r2SCAN gives a (100)-oriented monoclinic Rb4As2S5 surface (space group Cm, no. 8) (differently terminated) a surface energy of 0.2 J/m².
r2SCAN+rVV10 gives a (10-10)-oriented trigonal Cd5Se4S surface (space group P3m1, no. 156) a surface energy of 0.5 J/m².
r2SCAN+rVV10 gives a (110)-oriented monoclinic BaSeF surface (space group C2/m, no. 12) a surface energy of 0.6 J/m².
r2SCAN gives the (121) surface of orthorhombic LaYO3 (space group Pnma) a surface energy of 1.1 J/m².
r2SCAN predicts that a (110)-oriented triclinic U3O8(OH)2 surface (space group P-1, no. 2) has a surface energy of 0.4 J/m².
r2SCAN+rVV10 predicts that the (001) surface of Hf3GeO8 (space group I-42m) has a surface energy of 1.6 J/m².
r2SCAN predicts that the (10-10) surface of Zr2TlC (space group P63/mmc) has a surface energy of 1.7 J/m².
r2SCAN+rVV10 gives a (001)-oriented orthorhombic Sr2PdO3 surface (space group Immm, no. 71) a surface energy of 0.9 J/m².
r2SCAN predicts that the (221) surface of TmMn4Si2 (space group P42/mnm) has a surface energy of 1.6 J/m².
r2SCAN+rVV10 predicts that the (110) surface of Gd2IrHg (space group Fm-3m) has a surface energy of 1.1 J/m².
r2SCAN gives a (10-12)-oriented trigonal SrMg2Sb2 surface (space group P-3m1, no. 164) a surface energy of 0.6 J/m².
r2SCAN gives a (130)-oriented orthorhombic LaSnBi surface (space group Cmcm, no. 63) a surface energy of 0.7 J/m².
r2SCAN predicts that a (01-12)-oriented trigonal Ca3HgBi2 surface (space group P-3m1, no. 164) has a surface energy of 0.5 J/m².
r2SCAN predicts that a (001)-oriented tetragonal MgMn2S4 surface (space group I41/amd, no. 141) has a surface energy of 0.4 J/m².
r2SCAN gives a (231)-oriented tetragonal MnRh4 surface (space group I4/m, no. 87) a surface energy of 2.3 J/m².
r2SCAN predicts that a (001)-oriented tetragonal TiCoPt surface (space group P4/nmm, no. 129) has a surface energy of 1.8 J/m².
r2SCAN gives the (031) surface of Ta3Al2Si4 (space group Fddd) a surface energy of 2.2 J/m².
r2SCAN gives a (010)-oriented monoclinic MgZn2Te3 surface (space group Cc, no. 9) (differently terminated) a surface energy of 0.3 J/m².
r2SCAN predicts that the (0001) surface of SrCa2(CO3)3 (space group P31c) (remark: may be polar) has a surface energy of 2.1 J/m².
r2SCAN gives a (211)-oriented cubic Sc2Ni6B surface (space group Fm-3m, no. 225) a surface energy of 2.0 J/m².
r2SCAN+rVV10 gives a (01-13)-oriented trigonal Cd2ZnTe2Se surface (space group P3m1, no. 156) a surface energy of 0.5 J/m².
r2SCAN predicts that a (101)-oriented orthorhombic Y2ZnSi3 surface (space group Imm2, no. 44) has a surface energy of 1.2 J/m².
r2SCAN predicts that a (100)-oriented monoclinic ZnZr6N3 surface (space group P21/m, no. 11) has a surface energy of 1.7 J/m².
r2SCAN gives the (40-1) surface of Fe13Co2 (space group C2/m) a surface energy of 2.6 J/m².